Computed values

rhombohedral LaCuO3 by r2SCAN linear response, mean field => mean-field Néel temperature T_N from linear-response theory 930 K
LiFeSe2 (space group I-42d), transition: Néel by r2SCAN linear response, mean field => mean-field Néel temperature T_N from linear-response theory 1308 K
4H-SrMnO3 (space group P63/mmc), transition: Néel by r2SCAN linear response => mean-field Néel temperature T_N from linear-response theory 379 K, Weiss temperature from linear-response exchange parameters -420 K, magnon bandwidth from linear-response theory 67 meV, magnon velocity v_m calculated by the linear-response method 19.7 km/s
Li2BaOs2O7 (space group I4/mmm) by r2SCAN linear response, mean field => mean-field Néel temperature T_N from linear-response theory 1030 K